First-principles data

We ran PBEsol on cubic LaAlO3 (remark: doubtful) and found that its hole mass (harmonic mean over directions) is 0.884 m_e.
We ran r2SCAN on ordered Al0.5Ga0.5Sb0.25As0.75 (P3m1) (2 + 2 superlattice) (remark: doubtful: the gap is so narrow that the bands may be inverted) and found that its hole mass (harmonic mean over directions) is 0.169 m_e.
When ordered Mg0.5Cd0.5SiP2 (I-4) is calculated with LDA, the hole mass (harmonic mean over directions) is 0.341 m_e.
We ran PBEsol on wurtzite AlAs (P63mc) and found that its hole mass (harmonic mean over directions) is 0.285 m_e.
When As2SSeI2 (Pmn21) is calculated with PBE+D3(BJ), the hole mass (harmonic mean over directions) is 0.628 m_e.
When SrZn2N2 (P-3m1) is calculated with GLLB-SC, the hole mass (harmonic mean over directions) is 0.365 m_e.
When LiAsSe2 (Cm) is calculated with AM05, the hole mass (harmonic mean over directions) is 0.256 m_e.
We ran PBEsol on ordered YTa0.5Nb0.5O4 (P2) (1 + 1 superlattice) and found that its hole mass (harmonic mean over directions) is 1.753 m_e.